Calculated properties

## SrPdSnGe2 (I4mm)
r2SCAN results
optical reflectivity R at 450 nm: 50 %
optical reflectivity R at 550 nm: 50 %
optical reflectivity R at 633 nm: 52 %
optical reflectivity R at 650 nm: 54 %

## TiPd9In2 (P4/mmm)
r2SCAN results
optical reflectivity R at 450 nm: 59 %
optical reflectivity R at 550 nm: 68 %
optical reflectivity R at 633 nm: 69 %
optical reflectivity R at 650 nm: 68 %

## LaIn2Bi (P4/mmm)
r²SCAN+rVV10 results
optical reflectivity R at 450 nm: 60 %
optical reflectivity R at 550 nm: 63 %
optical reflectivity R at 633 nm: 73 %
optical reflectivity R at 650 nm: 73 %

## PdPt6Al (P4/mmm)
r2SCAN results
optical reflectivity R at 450 nm: 63 %
optical reflectivity R at 550 nm: 69 %
optical reflectivity R at 633 nm: 69 %
optical reflectivity R at 650 nm: 70 %

## PtCuIn4 (P4/mmm)
r2SCAN results
optical reflectivity R at 450 nm: 71 %
optical reflectivity R at 550 nm: 60 %
optical reflectivity R at 633 nm: 62 %
optical reflectivity R at 650 nm: 64 %

## MgGa5 (Cm)
r2SCAN results
optical reflectivity R at 450 nm: 90 %
optical reflectivity R at 550 nm: 89 %
optical reflectivity R at 633 nm: 88 %
optical reflectivity R at 650 nm: 88 %

## Ca2Au3In6 (P-62m)
r2SCAN results
optical reflectivity R at 450 nm: 58 %
optical reflectivity R at 550 nm: 62 %
optical reflectivity R at 633 nm: 58 %
optical reflectivity R at 650 nm: 59 %

## PuPt5 (F-43m)
r2SCAN results
optical reflectivity R at 450 nm: 59 %
optical reflectivity R at 550 nm: 61 %
optical reflectivity R at 633 nm: 62 %
optical reflectivity R at 650 nm: 63 %

## V6MnFe (P4/mmm)
r2SCAN results
optical reflectivity R at 450 nm: 58 %
optical reflectivity R at 550 nm: 64 %
optical reflectivity R at 633 nm: 59 %
optical reflectivity R at 650 nm: 60 %

## BaBiSb (Cmcm)
r²SCAN+rVV10 results
optical reflectivity R at 450 nm: 39 %
optical reflectivity R at 550 nm: 39 %
optical reflectivity R at 633 nm: 49 %
optical reflectivity R at 650 nm: 50 %

## Ta2RuPd (P4/mmm)
r2SCAN results
optical reflectivity R at 450 nm: 57 %
optical reflectivity R at 550 nm: 59 %
optical reflectivity R at 633 nm: 59 %
optical reflectivity R at 650 nm: 59 %

## Ba2AgZn3 (Cm)
r2SCAN results
optical reflectivity R at 450 nm: 60 %
optical reflectivity R at 550 nm: 58 %
optical reflectivity R at 633 nm: 56 %
optical reflectivity R at 650 nm: 56 %